DFT results

Task: estimate the rev-vdW-DF2 result for a neutral S-site vacancy (next to 6 Sr) in Sr3Bi2S4Te2 (R-3m, No. 166) (33-atom cell, μi = μi(pure element)) (remark: doubtful: it includes the strain energy of another functional's geometry).
Answer: formation energy 5.0 eV

Q: What does r²SCAN give for a neutral O interstitial defect in CaAuBi2 (P4/nmm, No. 129) (32-atom cell, μi = μi(pure element))?
A: The formation energy is -2.0 eV.

Q: What does PET-OMAD-S (machine-learned potential) give for a neutral B-site vacancy in Pd6B (C2/c, No. 15) (supercell of 42 atoms, under boron-rich conditions)?
A: The formation energy is 1.7 eV.

Task: estimate the SevenNet-0 (machine-learned potential) result for a neutral Cu-site vacancy (next to 12 Au) in Au8Cu3 (C2/m, No. 12) (supercell of 33 atoms, under copper-rich conditions).
Answer: formation energy 0.2 eV

Q: What does HSE give for a neutral In vacancy in MgLaZnIn2 (I-4m2) (25-atom cell, from the pure elements) (remark: doubtful: it includes the strain energy of another functional's geometry)?
A: The formation energy is 0.9 eV.

Task: estimate the PET-OMat-S (machine-learned potential) result for a neutral Ag-site vacancy (site 5 of 5) in Ag12Zn3Ga (P4/mmm, No. 123) (32-atom cell, μi = μi(pure element)).
Answer: formation energy 0.5 eV

Task: estimate the r²SCAN result for a neutral Pd antisite on the Ir site in IrPdNi2Si2 (P4mm, No. 99) (24-atom cell, μi = μi(pure element)).
Answer: formation energy -0.6 eV

Task: estimate the HSE result for a neutral Pd self-interstitial in La2Pd3NiGa2 (P3m1, No. 156) (32-atom cell, μi = μi(pure element)) (remark: doubtful: it includes the strain energy of another functional's geometry).
Answer: formation energy -0.5 eV

Task: estimate the r²SCAN result for a neutral Ru-site vacancy in Sc3Ru2IrAl3 (P-62m, No. 189) (27-atom cell, μi = μi(pure element)).
Answer: formation energy 1.2 eV

Q: What does r²SCAN give for a neutral N-site vacancy (next to 2 Mo and 3 Zr) in ZrMoN2 (P-6m2, No. 187) (32-atom cell, μi = μi(pure element))?
A: The formation energy is 2.0 eV.

Q: What does r²SCAN+SOC give for a neutral C interstitial defect in Ca9Bi3N2 (P-3m1, No. 164) (28-atom cell, μi = μi(pure element)) (remark: doubtful: it includes the strain energy of another functional's geometry)?
A: The formation energy is -1.1 eV.

Q: What does GGA-PBEsol give for a neutral Au-site vacancy in BaAu2O2 (I41/amd, No. 141) (30-atom cell, μi = μi(pure element))?
A: The formation energy is 0.5 eV.